| compound | space group | case | method | remark | result |
|---|---|---|---|---|---|
| interstitial O near the interface of amorphous HfO2 on amorphous SiO2 | - | 1.3 Å into the amorphous HfO2 from interface 1, bonded to 3 Hf at charge +1, bonded to 1 Hf + 1 Si at charge -2 | HSE06 hybrid DFT | one site in one model; a metastable level; includes a wider rearrangement of the stack; not converged with the cell's size; its depth differs with its charge; this method missed its lab check; includes rebonding | vertical charge transition level above the VBM of amorphous HfO2 (charge -1 → -2) 2.90 eV; relaxation energy after the vertical transition from charge -1 to -2 1.87 eV; configuration coordinate displacement ΔQ for the -1/-2 transition 11.8 amu^½ Å |
| clean AlN(10-10) | - | Si atom (bonded to N and 3 C; one of 2 alike) of intact adsorbed SiMe3(NHSiMe3), surface coverage 0.59 nm⁻² | PBEsol ΔSCF on r2SCAN+rVV10 geometries | its lab check passed, but had no case like this; at best metastable, as a reacted form is lower | Si 2p3/2 binding energy (referenced to the vacuum level of the adsorbate-free surface, calibrated to one measured line) 106.55 eV |
| a-In–Ga–Zn–O with cation ratio In:Ga:Zn = 1:3:6 | - | O atom (bonded to 2 Ga and 1 Zn; 3.02 Å from the defect) at interstitial H (charge +1; as a hydroxyl; nearest metals Zn at 2.4 Å, Zn at 2.4 Å, Zn at 2.6 Å, Ga at 2.8 Å and Zn at 2.8 Å) | r2SCAN meta-GGA | such values missed their lab check; a learned potential made the glass; includes a lasting rearrangement of the glass | ¹⁷O quadrupole coupling constant (C_Q) 5.60 MHz; asymmetry parameter of the nuclear quadrupole interaction 0.17 |
| bare Ge(100), with buckled dimers (p(2×2)) | - | band of the antisymmetric N-C stretch of CH3 bonded to N (mixed with the rock of CH3 bonded to N; the higher in wavenumber of 2 such; 4 modes per cell) at the reacting site after the step Hf(NMe2)4 → Hf(NMe2)3* + NMe2*, 1.3 nm² cell | r2SCAN+rVV10 | the product may have lower forms | average length of the stretching bonds 1.454 Å; Cartesian spring constant between the bonded atoms along the internuclear axis 19.6 eV/Å²; portion of the band attributable to the stated motion 77 % |
| monoclinic gallium oxide | - | pair made of Ti substituting for Ga and a vacancy on the Ga sublattice, charge +1, spin 1/2, on the Ga site with 4 O at a mean 1.84 Å and the Ga site with 4 O at a mean 1.84 Å, about C2 symmetry, nucleus: O with 2 Ga at 1.98 to 1.99 Å, with the most spin, mean of 2 alike | DD-PBE0 on HSE06 geometries | the ground state is unsure; may be spin-contaminated | a_iso(¹⁷O) -45.7 MHz; anisotropic part b of the ¹⁷O hyperfine interaction (A∥ = a_iso + 2b) -136 MHz; e²qQ/h for ¹⁷O -15.0 MHz; net unpaired spin inside the atomic Voronoi polyhedron 0.947 electrons |
| corundum (alumina) | - | pair made of Ca substituting for Al and Ge substituting for Al, charge +2, spin 1, about C1 symmetry, nucleus: Al with 6 O at 1.80 to 2.15 Å, 5.86 Å from the atom with the most spin | PBEsol on HSE06 geometries | - | ²⁷Al CQ -7.12 MHz; net unpaired spin inside the atomic Voronoi polyhedron -0.002 electrons |
| H-terminated Si0.5Ge0.5(100)-(2×1) (one H per dimer atom) | - | surface Si atom (bonded to 2 Si and Ge, and to In of the adsorbate; level with the adsorbate-free surface's top heavy atom) beside the adsorbed product of the step Si-H* + InMe3 → Si-InMe2* + CH4, surface coverage 0.82 nm⁻² | r2SCAN ΔSCF on r2SCAN+rVV10 geometries | its lab check passed, but had no case like this; one random arrangement of the alloy; the product may have lower forms | Si 2p3/2 binding energy (referenced to the vacuum level of the adsorbate-free surface, calibrated to one measured line) 103.73 eV; Si 2p3/2 core-level shift with respect to the substrate line -0.22 eV; initial-state component of the Si 2p3/2 binding energy shift with respect to the substrate line -0.27 eV; relaxation contribution to the Si 2p3/2 chemical shift with respect to the substrate peak 0.05 eV |
| 4H-SiC | P63mc | Ti on Si's site next to interstitial N, in its lowest form at each charge | HSE06 hybrid DFT | not checked against measurements | Fermi level above EV at which the stable charge state changes between 0 and -1, for a hydrostatic volume change of -1.5% 1.469 eV; Fermi level above EV at which the stable charge state changes between 0 and -1, for a hydrostatic volume change of +1.5% 1.387 eV; thermodynamic transition level ε(0/-1) relative to the valence band maximum under +2% biaxial strain in the (001) plane 1.823 eV; thermodynamic transition level (0/-1) relative to the valence band maximum, uniaxial stress along [100] giving -1% strain, energetically preferred orientation 1.318 eV; thermodynamic transition level (0/-1) relative to the valence band maximum, uniaxial stress along [100] giving +1% strain, energetically preferred orientation 1.521 eV |
| clean Mo(110) surface | - | I atom (bonded to Ti, and to 3 Mo of the surface; one of 2 alike) of intact adsorbed TiI4, surface coverage 0.89 nm⁻² | r2SCAN ΔSCF on r2SCAN+rVV10 geometries | its lab check passed, but had no case like this; partly dissociated, with a bond stretched by over 18%; at best metastable, as a reacted form is lower | BE(I 3d5/2) relative to the Fermi edge with single-line experimental calibration 620.39 eV |
| single Ni atom adsorbed at a close-packed step of Nb(110) | - | - | transition-state theory on PBEsol | the same calculation in r2SCAN+rVV10 missed its lab check on barriers; the prefactor is assumed, and may be tenfold off | step-edge exchange rate per path for adatom descent at 25 °C 4100 s⁻¹; step-edge exchange rate per path for adatom descent at 100 °C 220000 s⁻¹; step-edge exchange rate per path for adatom descent at 250 °C 2.1e+07 s⁻¹; step-edge exchange rate per path for adatom descent at 400 °C 2.6e+08 s⁻¹ |
| near-interface V_O at the cation-terminated In0.5Ga0.5As(001)/Al2O3 interface | - | 2.0 Å into the amorphous Al2O3 from interface 1, the upper cation-terminated (001) face of In0.5Ga0.5As against Al2O3, total charge 0, reaction: the O vacancy + H2 → 2 H on its cations | RPBE | one path at one site in one model; not checked against measurements | barrier for the forward reaction 0.68 eV; barrier height for the reverse reaction 1.42 eV; reaction energy ΔEr (EFS − EIS) -0.74 eV |
| cubic Y2O3 | Ia-3 | Hf on Y's site next to N on O's site, charge +1, spin 1/2, on the Y site with 6 O at a mean 2.28 Å, about C1 symmetry, nucleus: Y with 5 O at 2.24 to 2.33 Å and 1 N at 2.40 Å, 2.4 Å from the atom with the most spin | PBEsol on HSE06 geometries | - | net unpaired spin inside the atomic Voronoi polyhedron -0.003 electrons |
| interstitial O near the interface of amorphous HfO2 on amorphous InGa3Zn2O8 | - | 0.7 Å into the amorphous HfO2 from interface 1, bonded to 1 O at charge +2, bonded to 2 Hf + 2 Zn at charge -2 | r2SCAN meta-GGA | one site in one model; shallow levels aren't counted; includes a wider rearrangement of the stack; its depth differs with its charge | lowest-formation-energy charge state with the Fermi level at the valence band edge of amorphous InGa3Zn2O8 1 e; stable defect charge for the Fermi level at the bottom of the conduction band of amorphous InGa3Zn2O8 -2 e |
| gaseous NFCl2 | - | name: dichlorofluoroamine | ωB97M-V//ωB97X-D3(BJ) | - | proportion of Cl 3p character in the extra electron's orbital at the fragmented anion geometry 93 %; proportion of N 2p character in the extra electron's orbital at the fragmented anion geometry 4 %; RMS radius of the excess-electron orbital in the fragmented anion 1.4 Å |
| wurtzite CdSe (P63mc) with Cl on 2.78% of the Se sites (4.9×10²⁰ cm⁻³) | - | periodic array of neutral dopants, at the undoped r2SCAN+rVV10 lattice, no spin-orbit coupling | r2SCAN meta-GGA | not checked against measurements | doping-induced valence band edge shift (aligned at the host cores) -0.036 eV; unfolded spectral weight of the valence band maximum 94 %; chlorine character of the valence band edge 0.2 %; CBM shift upon doping, with host-core alignment -0.068 eV; fraction of spectral weight preserved at the conduction band edge 99 %; Cl character of the CBM 0.9 % |
| interstitial O near the interface of amorphous Al2O3 on amorphous In3GaZn2O8 | - | 2.7 Å into the amorphous In3GaZn2O8 from interface 1, bonded to 1 In + 1 O + 1 Zn at charge +1, bonded to 2 Ga + 1 In at charge -2 | HSE06 hybrid DFT | one site in one model; this method missed its lab check | isotropic hyperfine coupling constant A_iso of the 17O nucleus with the most spin density, charge state -1 -47.7 MHz |
| tantalum disilicide (TaSi2) | P6_222, #180 | interstitial C (C_i) diffusion, ∥ [001] (fastest axis), P_CH4 = P_H2 = 1 bar, dilute behavior assumed, formation of compound phases excluded | r2SCAN+rVV10 + harmonic transition-state theory on rescaled r2SCAN geometries and vibrations | not checked against measurements | common logarithm of the permeability coefficient in atoms per metre per second at 100 °C -41.3; common logarithm of the permeability coefficient in atoms per metre per second at 400 °C -10.5; common logarithm of the permeability coefficient in atoms per metre per second at 800 °C 4.1 |
| Ga-Zn-O in the amorphous phase (Ga:Zn at. ratio 1:1) | - | O atom (bonded to 1 Ga and 2 Zn; 2.36 Å from the defect) at interstitial H (charge -1; as a hydroxyl; nearest metals Zn at 2.4 Å, Zn at 2.4 Å, Zn at 2.6 Å, Zn at 2.7 Å and Zn at 3.2 Å) | HSE06 on r2SCAN geometries | such values missed their lab check; a learned potential made the glass; metals trap two of the electrons; includes a lasting rearrangement of the glass | ¹⁷O quadrupole coupling constant (C_Q) 4.78 MHz |
| orthorhombic strontium bismuth tantalate | Cmc2_1, #36 | C substituting for Bi | r2SCAN with HSE06 band edges | a charge may not be stable; a further charge may be stable; this method missed its lab check | maximum stable charge state, q_max 1 e; lowest value of q among the stable charge states -1 e |
| aqueous cleavage of the Si-C bond of SiF3-C≡CH (a cluster model of a low-k film, as made or after a plasma) by acid hydrolysis with H3O⁺ | - | microsolvated by 3 extra waters, 1 mol/L etchant, associative route | ωB97M-V/C-PCM//B3LYP-D4 | this method missed its lab check; probably too high, as the hydronium must stay beside the bond | activation free energy at 25 °C (largest rise from the reactants or any earlier minimum) 142.7 kJ mol⁻¹; log10 of the reaction rate per bond in 1/s from the Eyring equation at 25 °C with 1 M etchant -12.2 |
| formation of Ru(CH2CHCH2)2(NH2)2 from Ru(CH2CHCH2)2 and N2H4 by gas-phase oxidative addition | - | - | transition-state theory with Eckart tunneling on ωB97M-V//ωB97X-D3(BJ) | this method missed its lab check on rates; spin-contaminated; may be far slower at low pressure | log₁₀[k∞(100 °C)/(cm³ molec⁻¹ s⁻¹)] -19.3; log₁₀[k∞(200 °C)/(cm³ molec⁻¹ s⁻¹)] -18.4; log₁₀[k∞(300 °C)/(cm³ molec⁻¹ s⁻¹)] -17.7; log₁₀[k∞(400 °C)/(cm³ molec⁻¹ s⁻¹)] -17.2 |
| initially clean anatase TiO2(001) after adsorption of 3.1 HBr/nm² | - | removal of one surface atom as H2O(g), A = 1.28 nm² per surface cell | HSE06//r2SCAN+rVV10 | not checked against measurements; a rebuilt layer, which a real surface needn't reach; an upper bound; the starting surface has a lower form | removal energy at the easiest site found, with any ligands taken from the surface 0.86 eV |
| heavily germanium-doped InAlP2 (P-4m2) with 12.5% indium-site substitution (1.4×10²¹ cm⁻³) | - | long-range-ordered alloy, regularly spaced neutral dopants, constrained to the pristine r2SCAN cell, no SO coupling | TASK on r2SCAN geometries | not checked against measurements; the band edge that is followed isn't the host's outermost in this method | theoretical Δ(EC − EV) on doping for the host-like band edges -0.066 eV |
| a-In–Ga–Zn–O with cation ratio In:Ga:Zn = 2:1:1 | - | O atom (bonded to 3 In and 1 Zn; 3.45 Å from the defect) at an O vacancy (charge 0; the missing O was bonded to 3 In and 1 Zn; nearest metals Zn at 1.5 Å, In at 2.1 Å, In at 2.1 Å, In at 2.6 Å and In at 3.5 Å) | LAK on r2SCAN geometries | such values missed their lab check; a learned potential made the glass; it may ionize in a larger cell | ¹⁷O quadrupole coupling constant (C_Q) 2.21 MHz |
| Te-doped AlSb (F-43m, 6.25% of Sb sites substituted, 1.1×10²¹ cm⁻³) | - | neutral dopants in a periodic supercell, lattice constants fixed at the undoped r2SCAN+rVV10 values, without SOC | LAK on r2SCAN geometries | not checked against measurements; the sampled k-points may miss some valleys | EF − EC 0.240 eV |
| ruthenium (Ru) | P6_3/mmc, #194 | substitutional-interstitial W-O pair (W on the Ru site), 96-atom host supercell, defects separated by 1.90 Å, no host atom adjacent to both, 3 ruthenium atoms next to the oxygen | PBEsol on rescaled r2SCAN geometries | not checked against measurements; the interaction reaches far, so further shells and periodic images may matter | Eb (positive if bound) 0.179 eV |
| Ge wet-etch step modeled by Ge-Ge cleavage of the GeH2(GeH3)-GeH3 cluster with F⁻(aq) | - | with 1 more explicit water and 1 M etchant, direct path bypassing any adduct | ωB97M-V/SMD//B3LYP-D4 | this method missed its lab check; with so few waters the separated reactants lie too high, so the etchant seems too reactive | relative Gibbs energy of the pre-reactive complex (25 °C, separated reactants as zero) 24.2 kJ mol⁻¹; relative Gibbs energy ΔG of the intermediate (bond cleaved, incoming group bound to the central atom, 25 °C, separated reactants as zero) 97.8 kJ mol⁻¹; G_rel of the second TS (H transfer and Ge–O bond formation, 25 °C, zero at the isolated reactants) 123.1 kJ mol⁻¹; ΔG(separated reactants → product complex) at 25 °C 46.4 kJ mol⁻¹ |
| a-In–Ga–Zn–O with cation ratio In:Ga:Zn = 2:1:3 | - | Zn atom (bonded to 4 O; 2.77 Å from the defect) at interstitial H (charge -1; as H on metal; nearest metals Zn at 1.7 Å, Zn at 1.9 Å, Zn at 2.5 Å, Zn at 2.8 Å and Zn at 3.1 Å) | r2SCAN meta-GGA | such values missed their lab check; a learned potential made the glass; usually not the lowest form at this charge; includes a lasting rearrangement of the glass | zinc-67 quadrupolar coupling C_Q -21.5 MHz; asymmetry parameter of the nuclear quadrupole interaction 0.86 |
| the gas-phase dissociative ionization e⁻ + Cr(CO)5(N2) → Cr(CO)5⁺ + N2 + 2 e⁻ | - | - | B2GP-PLYP-D3(BJ)//ωB97X-D3(BJ) | this method's mean absolute error is over its lab check's limit; a ground state's spin is unsure | 0 K thermochemical threshold energy 9.97 eV |
| ferroelectric orthorhombic hafnium oxide | - | pair made of Mg substituting for Hf and a vacancy on the O sublattice, charge -1, spin 1/2, on the O site with 3 Hf at a mean 2.10 Å, about C1 symmetry, nucleus: Mg with 6 O at 2.10 to 2.47 Å, part of the defect, 3.95 Å from the atom with the most spin | r2SCAN on HSE06 geometries | the electron may be partly the host's own | e²qQ/h for ²⁵Mg -7.48 MHz; net unpaired spin inside the atomic Voronoi polyhedron 0.122 electrons |
| Ge4Se3S | P-1, #2 | Sb substituting for S, ordered alloy | DD-RSH-CAM | - | Sb–Ge nearest-neighbour bond length for charge 0 2.71 Å; Δr(Sb) from the lattice site, q = 0 0.23 Å; Sb–Ge nearest-neighbour bond length for charge -1 2.70 Å; Δr(Sb) from the lattice site, q = -1 0.23 Å |
| added nitrogen atom in amorphous Ta75Si25 | - | single supercell, highest transition state along the optimal percolating route, d(Si) = 1.82 Å, d(Ta) = 2.12, 2.14, 2.36, 2.44, 2.65 Å, no ZPE | PBEsol on rescaled r2SCAN geometries | not checked against measurements; the glass itself settled at a site, which makes this unsure; a most stable site has a host atom moved to another place, and a lower one may have been missed; for H in metallic glasses such barriers are mostly above the measured ones; a learned potential made the glass | Ea,diff 2.67 eV |